Computed values

When the O vacancy paired with a H interstitial in ZrSiO$_4$ (space group I4$_1$/amd) (charge +1, atom: Si with 1 H at 1.52 Å and 3 O at 1.61 Å, 1.5 Å from the defect) is calculated with r²SCAN ΔSCF (remark: such values missed their lab check; the H fills the vacancy; the frozen core may make Si's shifts 10 to 20% too large), the E$_B$(Si 2p) − E$_B$(Si 2p, perfect crystal) is 0.40 eV, the initial-state Si 2p binding-energy shift with respect to the pristine crystal is 0.53 eV and the final-state contribution to the Si 2p core-level shift relative to the perfect crystal is -0.13 eV.